Computed values

NiPt₇ in P-43m by DFT-r2SCAN => mean atomic volume 14.9 Å³ per atom
Y₅TaWO₁₂ in P-1 by DFT-r2SCAN => shear modulus 76 GPa, tensile modulus 198 GPa
BaBeTe₂ in I4/mcm by DD-r2SCANH with spin-orbit coupling => smallest vertical gap relative to the band gap Eg, both from DD-r2SCANH 0.09 eV
SiO2 in Ia-3 by DFT-r2SCAN => shear modulus 50 GPa, tensile modulus 113 GPa [experiment: SiO2 (amorphous): Young's modulus = 73.1 GPa (293 K); SiO2 (amorphous, vitreous): shear modulus = 31 GPa (298 K)]
CsAl7O2N6 in I-4m2 by r2SCAN+rVV10 => density 3.92 g cm⁻³, decomposition energy (negative if stable) 114 meV atom⁻¹, cohesive energy 5.70 eV per atom
TlBiS₂ in R-3m by HSEsol => calculated minimum direct band gap 0.70 eV, density 7.56 g cm⁻³, decomposition energy (negative if stable) -16 meV atom⁻¹ [experiment: band gap = 0.4 eV]
Ag₃Ta₄S₈ in P6₃mc by DFT-r2SCAN => density 7.48 g cm⁻³, decomposition energy (negative if stable) 46 meV atom⁻¹, cohesive energy 5.20 eV per atom, N(EF) 0.24 per eV per atom
ZrWMo in Imma by DFT-PBEsol => shear modulus 75 GPa, tensile modulus 201 GPa
HfSiSe in P-3m1 by r2SCAN+rVV10 => calculated band gap Eg 0.00 eV
Cu₁₆O₇N in I-43m by DFT-r2SCAN => net spin moment 0.00 Bohr magnetons per atom
Sr₃Hg₉TeS₁₁ in P1 by r2SCAN+rVV10 => density 6.76 g cm⁻³, decomposition energy (negative if stable) 39 meV atom⁻¹, cohesive energy 2.79 eV per atom
BiCu16Hg7InSi7Te32 in P-42m by HSEsol => mean atomic volume 27.9 Å³ per atom
B2 NiGa in Pm-3m, compare: structure by LDA against the same structure relaxed again => LDA energy relative to the lower-energy structure reported for its trial 22 meV atom⁻¹
CaMo3S4 in P-1, neutral S vacancy, S-rich by r2SCAN+rVV10 => formation energy 3.72 eV
Y4RhSe3 in I4/mmm, (100) surface by DFT-r2SCAN => specific surface energy 0.61 J m⁻²
KLaTe2 in R-3m by the study of doping limits (r2SCAN+rVV10, against HSE06's band edges) => p-type pinning level E_pin − E_VBM 0.27 eV, upper limit of the Fermi level under n-type doping, measured down from the CBM -0.44 eV, higher of the two doping limits, each measured into the gap from its band edge 0.27 eV